HISS run on Ga dangling bond with N_3 back-bonding and an added S, near the Si3N4/GaN interface on the polar faces, d = 0.6 Å into GaN, interface 1: Ga-polar GaN(0001)/Si3N4 (remark: one site in one model; a metastable level in HSE06; a lower structure may be missing; the passivant also bonds to other atoms; its rebonding leaves an atom further out short of a bond; the same calculation in HSE06 missed its lab check) finished: transition level above valence band of GaN (+1/0) = 2.49 eV
r2SCAN run on Ga vacancy near the interface of an Al2SiO5 layer on a GaN(0001) substrate, interface 1: Ga-polar GaN(0001) against Al2SiO5, site 6.1 Å into GaN with 4 N neighbours (remark: one site in one model; a metastable level in HSE06; the defect moves or rebonds away from this site; a broken-symmetry spin state; the same calculation in HSE06 missed its lab check) finished: transition level above valence band of GaN (+2/+1) = 0.62 eV
TASK run on C on Ga's site near the interface of Al2O3 on GaN(0001), 5.9 Å into the GaN from interface 1, the Ga face, (0001), of GaN against Al2O3 (remark: one site in one model; the same calculation in HSE06 missed its lab check) finished: transition level above valence band of GaN (+1/0) = 2.77 eV
TASK run on interstitial O near the SiO2/GaN interfaces on both polar faces, 0.2 Å into the GaN from interface 1, the Ga face, (0001), of GaN against SiO2, bonded to 2 Ga + 1 N at charge +2, bonded to 3 Ga at charge -2 (remark: one site in one model; a metastable level in HSE06; the same calculation in HSE06 missed its lab check) finished: transition level above valence band of GaN (0/-1) = 1.36 eV, transition level above valence band of GaN (-1/-2) = 1.50 eV